Within r2SCAN-D4/SMD//B3LYP-D4, the aqueous cleavage of the Si-O bond of SiF3-OSiH3 (a cluster model of SiO2) by H3PO4 (6 further explicit waters, etchant at 1 mol/L, associative path) (remark: this method missed its lab check; the change with temperature is unreliable) is found to have a log10 of the Eyring rate constant per bond (s⁻¹) at 80 °C and 1 M etchant of 5.4 and a log10 of the Eyring rate constant per bond (s⁻¹) at 160 °C and 1 M etchant of 4.7.
Within r2SCAN-D4/SMD//B3LYP-D4, the aqueous cleavage of the Si-C bond of SiF3-CH=CH2 (a cluster model of a low-k film, as made or after a plasma) by water (associative reaction in pure water with 3 more waters included explicitly) (remark: this method missed its lab check; the change with temperature is unreliable) is found to have a decadic logarithm of the Eyring–Polanyi rate per bond in s⁻¹ at 80 °C in neat water of -2.3 and a decadic logarithm of the Eyring–Polanyi rate per bond in s⁻¹ at 160 °C in neat water of -1.0.
HCl-mediated W–O bond scission in the WO$_{3}$ model cluster WO$_{2}$(OH)-OWO$_{2}$OH in water (3 extra explicit H2O, [preassociated etchant] = 1 M, via initial coordination of the entering group to the metal) was studied in PBE0-D3(BJ)/SMD//B3LYP-D4 (remark: this method missed its lab check; the change with temperature is unreliable; the metal has fewer neighbors than in many solids, so may react far more easily than its film; the metal may hold too few waters; ωB97M-V's barriers on metals are below measured ones; forms with a further bridge, which can be much lower, were left out), where its log10 of the Eyring rate constant per bond (s⁻¹) at 80 °C and 1 M preassociated etchant equals 6.2.
the Br$_{2}$-induced oxidation in water of the In–N linkage in an InCl$_{2}$(H$_{2}$O)–NH$_{2}$ cluster representing InN (stepwise oxidation mechanism, 3 additional explicit waters, etchant concentration 1 mol/L) was studied in PBE0-D3(BJ)/SMD//B3LYP-D4 (remark: this method missed its lab check; the change with temperature is unreliable; rough, as its top isn't a saddle; the metal has fewer neighbors than in many solids, so may react far more easily than its film; the metal may hold too few waters; ωB97M-V's barriers on metals are below measured ones), where its log10 of the Eyring rate constant per bond (s⁻¹) at 80 °C and 1 M etchant equals 0.6.